DFT results

formula & symmetry & case & theory & remark & result \\
\hline
Zr₃In₂Ga & P4/mmm, No. 123 & - & DFT (r2SCAN) & - & lattice parameter a 3.113 Å; c 12.91 Å; density ρ 7.607 g/cc; mean nearest-neighbor separation 3.020 Å; avg. distance from Ga to its 12 NNs 2.989 Å \\
Nb₄Ru₅Zn & P4/mmm, No. 123 & - & vdW-DF-cx & - & density of electronic states g(E) within roughly 0.4 eV on either side of the Fermi level 1.020 states/eV per atom \\
NiC₄N₂H₈O₄ & C2/m, No. 12 & - & vdW-DF2 & - & net spin moment 0.11 μ_B/atom \\
Zr₄TiC₅ & C2/m, No. 12 & Sc_Zr (site 1 of 2), 1 in 12 & DFT-PBEsol & - & energy of substitution 1.00 eV \\
La₂AgCu₃Al₄ & P-4m2, No. 115 & - & DFT (r2SCAN) & - & lattice parameter a 4.305 Å; c 10.43 Å \\
Pd₇Ag₆ & R-3m, No. 166 & - & DFT (r2SCAN) & - & lattice parameter a 5.225 Å; c 27.46 Å \\
RbTaSBr₄ & C2, No. 5 & neutral Br_S, 28-atom cell, from the pure elements & DFT (LDA) & doubtful: it includes the strain energy of another functional's geometry & formation energy -0.09 eV \\
ScPtPd2 & P4/mmm & neutral Pd-on-Sc antisite, 32-atom cell & r²SCAN+SOC & - & density of electronic states g(E) within roughly 0.4 eV on either side of the Fermi level 0.762 states/eV per atom \\
BaRhGe₃ & I4mm, No. 107 & (100) slab, 4.5 Å film & DFT (r2SCAN) & - & workfunction 3.47 eV \\
Sn₂Ge₃SSe₄ & Cm, No. 8 & Tl_Sn (next to 6 Se), 1 in 6 & DFT (r2SCAN) & doubtful: it includes the strain energy of another functional's geometry & energy of substitution 0.02 eV \\
Zr₂PdNi₂ & - & (100)-oriented film, about 10 Å thick (on the ordered crystal's own axes), with Cu for the outermost Ni & DFT (r2SCAN) & - & density of electronic states g(E) within roughly 0.2 eV on either side of the Fermi level 0.700 states/eV per atom \\
HgPF₆Br & P1, No. 1 & - & PBEsol+D3 & - & theoretical Eg (direct) 2.109 eV \\